Computed values

WC (space group No. 160), biaxially strained by -3.6% in the (0001) plane by rev-vdW-DF2 → a 2.847 Å, lattice parameter c 17.05 Å, mass per unit volume 16.30 g/cc, average nearest-neighbor distance 2.164 Å, shortest C–neighbor distance in the first coordination shell 2.152 Å, longest center-to-vertex distance in the C coordination polyhedron 2.187 Å [lab value: unstrained WC (hexagonal, P-6m2): density 15.72 g/cm³]
CaSrSn2O6 (space group No. 123), under 12 GPa pressure by DFT-PBEsol → a 5.597 Å, lattice parameter c 3.956 Å, mass per unit volume 6.179 g/cc, average nearest-neighbor distance 2.141 Å, shortest Sn–neighbor distance in the first coordination shell 1.978 Å, longest center-to-vertex distance in the Sn coordination polyhedron 1.979 Å
ReMoS3Se (space group No. 156), under 6 GPa pressure by PBE+D3(BJ) → a 3.122 Å, lattice parameter c 11.56 Å, mass per unit volume 7.781 g/cc, average nearest-neighbor distance 2.402 Å, average distance from the Re site to its 6 nearest neighbors 2.386 Å
Mg16NiAl12 (space group R3m) by DFT-PBE → a 14.60 Å, lattice parameter c 9.205 Å
baddeleyite-type TiO2 by DFT-PBE → a 4.855 Å, unit-cell parameter b 4.905 Å, lattice parameter c 5.105 Å, mass per unit volume 4.434 g/cc, average nearest-neighbor distance 1.907 Å, lattice angle β of the conventional cell 100.3 deg [lab value: density 4.72 g/cm³ (akaogiite)]
ScCu2InO4 (space group C2/m), -3% biaxial strain in the (010) plane by DFT-PBEsol → a 11.29 Å, unit-cell parameter b 3.349 Å, lattice parameter c 5.482 Å, mass per unit volume 5.703 g/cc, average nearest-neighbor distance 1.873 Å, shortest In–neighbor distance in the first coordination shell 2.136 Å
TaNbAsP (space group Pmm2), -1.5% biaxial strain in the (001) plane by DFT (r2SCAN) → a 3.334 Å, unit-cell parameter b 3.344 Å, lattice parameter c 11.77 Å, mass per unit volume 9.617 g/cc, average nearest-neighbor distance 2.548 Å, shortest As–neighbor distance in the first coordination shell 2.578 Å
CaZnC2O6 (space group No. 148) by DFT-PBEsol → a 4.821 Å, lattice parameter c 15.92 Å, mass per unit volume 3.505 g/cc, average nearest-neighbor distance 1.481 Å [lab value: a = 4.818, c = 16.029 Å (minrecordite), density 3.445 g/cm³ (minrecordite, calculated from measured cell, X-ray density)]
Pt3NiAl4 (space group R3), +0.5% biaxial strain in the (0001) plane by DFT-PBEsol → a 6.840 Å, lattice parameter c 8.276 Å, mass per unit volume 11.17 g/cc, average nearest-neighbor distance 2.510 Å, shortest Ni–neighbor distance in the first coordination shell 2.488 Å, longest center-to-vertex distance in the Ni coordination polyhedron 2.595 Å
rock-salt ZrN (space group Fm-3m) by DFT-PBE → a 4.601 Å, mass per unit volume 7.178 g/cc, average nearest-neighbor distance 2.300 Å [lab value: a = 4.6 Å (fcc), density 7.35 g/cm³ (cubic, theoretical density)]
Pb2SeSO6 (space group Pm), +2% biaxial strain in the (010) plane by DFT-PBEsol → a 4.591 Å, unit-cell parameter b 5.338 Å, lattice parameter c 6.569 Å, mass per unit volume 6.684 g/cc, average nearest-neighbor distance 1.811 Å, shortest Pb–neighbor distance in the first coordination shell 2.513 Å
Co3Au (space group No. 221) by DFT-PBEsol → a 3.642 Å, mass per unit volume 12.85 g/cc, average nearest-neighbor distance 2.575 Å
NbWTe3S, isolated sheet by DFT (r2SCAN) → a 7.059 Å, unit-cell parameter b 12.26 Å, average nearest-neighbor distance 2.596 Å, thickness excluding van der Waals radii 3.907 Å
ordered MoSe0.5Te1.5 (space group No. 156), -1% [0001] uniaxial strain by rev-vdW-DF2 → a 3.478 Å, lattice parameter c 13.65 Å, mass per unit volume 7.586 g/cc, average nearest-neighbor distance 2.671 Å, shortest Se–neighbor distance in the first coordination shell 2.568 Å, longest center-to-vertex distance in the Se coordination polyhedron 2.568 Å
CdGa2PbO6 (space group No. 148), under 3 GPa pressure by DFT (r2SCAN) → a 5.294 Å, lattice parameter c 16.05 Å, mass per unit volume 7.097 g/cc, average nearest-neighbor distance 1.996 Å, average distance from the Cd site to its 6 nearest neighbors 2.303 Å
TiV2NbO8 (space group C2/m) by DFT-PBE → a 9.347 Å, unit-cell parameter b 5.925 Å, lattice parameter c 4.674 Å, mass per unit volume 4.756 g/cc, average nearest-neighbor distance 1.964 Å, lattice angle β of the conventional cell 90.34 deg